We ran DFT (r2SCAN) on orthorhombic KPd₂F₅ (#62) and found that its nearest neighbours (Pd–F) is 1.97 Å and its nearest neighbours (K–F) is 2.72 Å.
We ran r2SCAN+rVV10 on monoclinic HgNF (#14) and found that its nearest neighbours (N–N) is 1.09 Å and its nearest neighbours (Hg–F) is 2.14 Å.
We ran DFT (r2SCAN) on monoclinic Co₆NiPd (#12) and found that its nearest neighbours (Co–Co) is 2.43 Å, its nearest neighbours (Co–Ni) is 2.44 Å and its nearest neighbours (Co–Pd) is 2.54 Å.
When rhombohedral W₂Cr₃Mn (#166) is calculated with DFT (r2SCAN), the nearest neighbours (Cr–Cr) is 2.35 Å, the nearest neighbours (Cr–Mn) is 2.44 Å and the nearest neighbours (W–Mn) is 2.77 Å.
When Ho4FeGa12 (Im-3m) is calculated with DFT (r2SCAN), the nearest neighbours (Fe–Ga) is 2.46 Å, the nearest neighbours (Ga–Ga) is 2.78 Å and the nearest neighbours (Ho–Ga) is 3.01 Å.
We ran DFT (r2SCAN) on MoCo2Rh (Ama2) and found that its nearest neighbours (Mo–Co) is 2.54 Å, its nearest neighbours (Mo–Rh) is 2.55 Å and its nearest neighbours (Co–Rh) is 2.56 Å.
When WIr2Zn (P4/mmm) is calculated with DFT (r2SCAN), the nearest neighbours (Ir–Zn) is 2.66 Å and the nearest neighbours (W–Ir) is 2.70 Å.
When trigonal Hf₆N (#163) is calculated with DFT (r2SCAN), the nearest neighbours (Hf–N) is 2.24 Å.